Computed values

AlGaN₂(010) on top of Rh(100)
functional: r²SCAN+rVV10
remark: this method missed its lab check
zero-frequency relative permittivity of the film's bulk crystal in the out-of-plane direction: 8.62
electronic contribution to the film material's bulk dielectric constant along the normal: 4.74

Si₂N₂O(110) on top of TaC(100)
functional: r²SCAN+rVV10
remark: this method missed its lab check
zero-frequency relative permittivity of the film's bulk crystal in the out-of-plane direction: 5.92
electronic contribution to the film material's bulk dielectric constant along the normal: 3.20

trigonal SiO₂(101̄0) on top of Pt(111)
functional: r²SCAN+rVV10
remark: this method missed its lab check
zero-frequency relative permittivity of the film's bulk crystal in the out-of-plane direction: 4.51
electronic contribution to the film material's bulk dielectric constant along the normal: 2.43

hexagonal BN(0001) on top of Mo(111)
functional: r²SCAN+rVV10
remark: this method missed its lab check
zero-frequency relative permittivity of the film's bulk crystal in the out-of-plane direction: 3.34
electronic contribution to the film material's bulk dielectric constant along the normal: 2.77

Lu₂O₃(110) on top of FeCo(110)
functional: r²SCAN+rVV10
remark: this method missed its lab check
zero-frequency relative permittivity of the film's bulk crystal in the out-of-plane direction: 11.8
electronic contribution to the film material's bulk dielectric constant along the normal: 3.94

monoclinic HfO₂(111̄) on top of TiN(100)
functional: r²SCAN+rVV10
remark: this method missed its lab check
zero-frequency relative permittivity of the film's bulk crystal in the out-of-plane direction: 16.7
electronic contribution to the film material's bulk dielectric constant along the normal: 4.52

monoclinic Al₂O₃(100) on top of Rh(110)
functional: r²SCAN+rVV10
remark: this method missed its lab check
zero-frequency relative permittivity of the film's bulk crystal in the out-of-plane direction: 8.03
electronic contribution to the film material's bulk dielectric constant along the normal: 3.01

orthorhombic SrZrO₃(010) on top of Pt(100)
functional: r²SCAN+rVV10
remark: this method missed its lab check
zero-frequency relative permittivity of the film's bulk crystal in the out-of-plane direction: 36.0
electronic contribution to the film material's bulk dielectric constant along the normal: 4.25

P4/nmm LaOF(001) on Pnma SrRuO3(010)
functional: r²SCAN+rVV10
remark: this method missed its lab check
zero-frequency relative permittivity of the film's bulk crystal in the out-of-plane direction: 10.7
electronic contribution to the film material's bulk dielectric constant along the normal: 3.15

polar orthorhombic ZrO₂(210) on top of WC(112̄0)
functional: r²SCAN+rVV10
remark: this method missed its lab check
zero-frequency relative permittivity of the film's bulk crystal in the out-of-plane direction: 22.7
electronic contribution to the film material's bulk dielectric constant along the normal: 5.02

BeO(112̄0) on top of HfN(100)
functional: r²SCAN+rVV10
remark: this method missed its lab check
zero-frequency relative permittivity of the film's bulk crystal in the out-of-plane direction: 6.71
electronic contribution to the film material's bulk dielectric constant along the normal: 2.95

P-3m1 Mg(OH)2(0001) on Im-3m Mo(110)
functional: r²SCAN+rVV10
remark: this method missed its lab check
zero-frequency relative permittivity of the film's bulk crystal in the out-of-plane direction: 4.10
electronic contribution to the film material's bulk dielectric constant along the normal: 2.56

YScO₃(001) on top of FeCo(110)
functional: r²SCAN+rVV10
remark: this method missed its lab check
zero-frequency relative permittivity of the film's bulk crystal in the out-of-plane direction: 23.9
electronic contribution to the film material's bulk dielectric constant along the normal: 4.44

MgO(100) on top of WC(101̄0)
functional: r²SCAN+rVV10
remark: this method missed its lab check
zero-frequency relative permittivity of the film's bulk crystal in the out-of-plane direction: 9.38
electronic contribution to the film material's bulk dielectric constant along the normal: 3.01

hexagonal BN(0001) on top of TiC(100)
functional: r²SCAN+rVV10
remark: this method missed its lab check
zero-frequency relative permittivity of the film's bulk crystal in the out-of-plane direction: 3.34
electronic contribution to the film material's bulk dielectric constant along the normal: 2.77

P4/nmm LaOCl(001) on P63/mmc Co(10-10)
functional: r²SCAN+rVV10
remark: this method missed its lab check
zero-frequency relative permittivity of the film's bulk crystal in the out-of-plane direction: 10.5
electronic contribution to the film material's bulk dielectric constant along the normal: 3.95

La₂Zr₂O₇(110) on top of NiSi₂(110)
functional: r²SCAN+rVV10
remark: this method missed its lab check
zero-frequency relative permittivity of the film's bulk crystal in the out-of-plane direction: 28.1
electronic contribution to the film material's bulk dielectric constant along the normal: 4.48

t-HfO₂(001) (distorted by relaxation) on top of HfN(100)
functional: r²SCAN+rVV10
remark: this method missed its lab check
zero-frequency relative permittivity of the film's bulk crystal in the out-of-plane direction: 16.9
electronic contribution to the film material's bulk dielectric constant along the normal: 4.48

Fm-3m SrF2(111) on Im-3m Fe(111)
functional: r²SCAN+rVV10
remark: this method missed its lab check
zero-frequency relative permittivity of the film's bulk crystal in the out-of-plane direction: 6.49
electronic contribution to the film material's bulk dielectric constant along the normal: 2.18